DFT results

[DFT-r2SCAN] rhodium (Rh) (Fm3̄m, no. 225), Li on Rh's site at the intrinsic stacking fault on (111) (remark: not checked against measurements): segregation energy (on the site nearest the fault plane, negative if bound) = -0.235 eV
[ωB97M-V without VV10//ωB97X-D3(BJ)] gaseous SiHF2Cl, name: chlorodifluorosilane: dipole moment = 1.21 D, mean static electronic polarizability = 5.62 Å³
[r²SCAN on r²SCAN+rVV10 geometries] hydroxylated α-cristobalite SiO₂(101) (single silanols, 4.9 OH/nm²), adsorbed product of the step O-HfCl3* + H2S → O-HfCl2(SH)* + HCl (earlier: HfCl4 binds at O-H and loses Cl as HCl), surface coverage 0.61 nm⁻² (remark: the product may have lower forms): shift of the vacuum level by the adsorbate (relative to the adsorbate-free surface) = 0.48 eV
[transition-state theory on rev-vdW-DF2//r²SCAN+rVV10] clean TiC (100) facet, butanethiol adsorbed, lateral cell area 1.21 nm², under 10 Pa of gas (remark: not checked against measurements): log10 of the equilibrium fractional coverage by the intact molecule, ignoring reactions (250 °C) = -4.9
[r²SCAN on r²SCAN+rVV10 geometries] hydroxylated (1̄11) face of monoclinic-phase HfO₂ bearing 2.3 terminal and 2.3 bridging OH groups per square nanometer, N atom (bonded to N and O) of intact adsorbed N2O, surface coverage 0.76 nm⁻² (remark: less sure, as electrons probably drifted into a level that the hole pulls down): Bader charge of N (with the core hole, counting its charge) = -0.35 e, adsorbate's gain of Bader electrons with the core hole (which overstates the charge transfer) = 0.43
[transition-state theory on rev-vdW-DF2//r²SCAN+rVV10] bare Co(0001) slab, HfI4 adsorbed, lateral cell area 0.84 nm², under 10 Pa of gas (remark: this method missed its lab check on desorption): log10 of the equilibrium fractional coverage by the intact molecule, ignoring reactions (250 °C) = 0.0
[HISS] IGZO (InGaZnO₄) (P2/m, no. 10), V_O, with an ordered cation distribution, O site with local environment 3 In + 1 Zn, mean neighbour distance 2.12 Å, net spin moment 0 μB when the charge is +2 and 1 μB when it is +1, in a metastable geometry when it is +2 (remark: one charge is never the lowest (negative U); from an extrapolated curve; such barriers missed their lab check, and real ones can be far lower): classical capture barrier from the configuration-coordinate curves (electron capture at charge +2) = 0.02 eV, Marcus capture barrier (electron capture at charge +2) = 0.02 eV, Marcus capture barrier (hole capture at charge +1) = 1.26 eV
[transition-state theory on optB88-vdW//r²SCAN+rVV10] bare W(110) slab, reaction HfCp(NMe2)3 → C11H22HfN3* + H* (by C-H scission; HfCp(NMe2)3 = (cyclopentadienyl)tris(dimethylamido)hafnium) at a full inhibitor layer of thiophene (bound by thiophene → C4H4S*; 2.7 per nm²), less one molecule per cell,, lateral cell area 1.48 nm², under 10 Pa of gas (remark: not checked against measurements; assumes that the H is carried off; from a constrained structure, not a true saddle; its electronic state is in doubt; the true top may be higher; with estimated vibrations): log10 of the net rate per site in s⁻¹, ignoring competing reactions (150 °C) = 4.1, log10 of the net rate per site in s⁻¹, ignoring competing reactions (250 °C) = 3.4, log10 of the net rate per site in s⁻¹, ignoring competing reactions (350 °C) = 1.8
[rev-vdW-DF2] CHC adsorbed on Si-terminated Mo5Si3(110): net Bader charge on the adsorbate = -1.30 e, work function change on adsorption (one adsorbate per 1.01 nm²) = -0.21 eV, highest harmonic wavenumber of the adsorbate = 3118 cm-1
[ωB97M-V/SMD//B3LYP-D4] reaction in water in which HO₂⁻ oxidizes the Ge-H bond of GeH(SiH₃)(OH)-H (a molecular model of SiGe), extra explicit H2O: 3, etchant: 1 mol/L, reaction type: multistep oxidation (remark: this method missed its lab check; the change with temperature is unreliable; probably too high, as this functional overestimates saddles with a long O-O bond; ωB97M-V's barriers for Ge and SiGe are far above those from measured etch rates): Gibbs energy barrier at 80 °C (largest rise from the reactants or any minimum reached first) = 122.8 kJ/mol, log10 of the Eyring rate per bond in s⁻¹ (80 °C, 1 mol/L of etchant) = -5.3
[TASK] interstitial H near the interface of pseudomorphic Si0.75Ge0.25 on Si(001), 6.8 Å into the Si from interface 1, bonded to 2 Si at charge +1, bonded to 1 Si at charge -1 (remark: one site in one model; shallow levels aren't counted): stable charge with the Fermi level at the VBM of Si0.75Ge0.25 = 1 e, stable charge with the Fermi level at the CBM of Si0.75Ge0.25 = -1 e
[r²SCAN-D4//ωB97X-D3(BJ)] gas-phase dissociative ionization e⁻ + ScEtCl2 → ScEtCl + Cl⁺ + 2 e⁻ (remark: not checked against measurements): thermochemical threshold energy at 0 K = 18.45 eV
[optB86b-vdW on r²SCAN geometries] tungsten carbide (WC) (P6̄m2, no. 187), Si diffusing by the vacancy mechanism, on the C sublattice, in a pair with one C vacancy (remark: not checked against measurements; activation energies built on it missed their lab check): migration barrier (within the (001) plane) = 3.36 eV, upper bound on the migration barrier (in all three dimensions) = 6.44 eV, top of the highest hop in which the guest moves (above the lowest guest-vacancy pair) = 2.27 eV
[scalar-relativistic r²SCAN] an isolated pair of neutral Cr and Ge atoms, lowest electronic state found, relative to the separate atoms (remark: not checked against measurements): interaction energy (0.6 Å apart) = 679.7 eV, interaction energy (0.7 Å apart) = 404.3 eV, interaction energy (0.8 Å apart) = 252.3 eV, interaction energy (0.9 Å apart) = 158.9 eV, interaction energy (1 Å apart) = 100.4 eV, interaction energy (1.1 Å apart) = 63.43 eV
[rev-vdW-DF2] the reaction C2H4* → CH2CH* + H* on Ru(10-15): C-H distance in the transition state (breaking bond) = 1.68 Å, magnitude of the transition state's imaginary frequency (rigid slab) = 813 cm-1, net Bader charge on the adsorbate in the transition state = -0.35 e, zero-point correction to the forward barrier = -0.14 eV
[RPBE] fcc Ir Σ11 (113)[11̄0] symmetric tilt grain boundary containing C solute, one segregated atom for every 0.86 nm² of boundary (remark: only its sign in r2SCAN was checked against measurements): Rice-Wang change in the work of separation per solute atom (negative if embrittling) (solute at its most stable site on either fracture surface) = -1.56 eV